DFT results

Formula, Space group, Case, Functional, Remark, Electron affinity [eV], observed
Sb2OS2 (antimony oxysulfide), Cmc21, "(110) face, 11.1 Å slab", HSE06, -, 3.83, -
Sn4GeS5Se5, -, "neutral antisite Se on the S sublattice (SeS) (site 4 of 5) in a sheet, 30 atoms per supercell", N12, doubtful, 5.37, -
BaThSb2(11-20) surface, R-3m, 9.2 Å slab, r²SCAN, -, 3.01, -
anti-K2NiF4-type K4OBr2(100) surface, -, 7.7 Å slab, PBEsol, -, 1.72, -
Ba2AgAuAs2(11-20) surface, P-6m2, 4.5 Å slab, v2-sregTM, -, 2.60, -
InAsF6(11-20) surface, R-3, 3.8 Å slab, r²SCAN, -, 3.26, -
Sr2OTe, Cmcm, "(110) surface, 8.1 Å film", HSE06, -, 1.84, -
GaBN2(11-20) surface, P3m1, 5.7 Å slab, PBEsol, -, 3.28, -
In2TiO3(100) surface, Pnma, 6.0 Å slab, PBEsol, -, 3.08, -
Sn2NiF6(10-10) surface, P-3, 20.3 Å slab, r²SCAN, -, 3.77, -
Cs2AuH5, I4mm, "(100) surface, 6.2 Å film", r²SCAN, -, 1.00, -
GaAs (gallium(III) arsenide), P42/mnm, "(100) face, 6.9 Å slab", LDA, -, 4.36, "GaAs (F-43m): electron affinity 4 eV (single crystal, (100) face, photoemission yield spectroscopy)"
rutile stannic oxide(101) surface, P42/mnm, 10.7 Å slab, PBEsol+D3(BJ), -, 6.41, SnO2 (P42/mnm): electron affinity 4.9 eV
BaCaCdAs2(110) surface, Cmc21, 8.6 Å slab, HISS, -, 1.98, -
FeP4, -, "(110) film, about 9 Å thick, with Sb for the outermost P", LDA, -, 4.14, -
MgAc2O4, I4/mmm, "(100) surface, 7.9 Å film", r²SCAN+D4, -, 1.24, -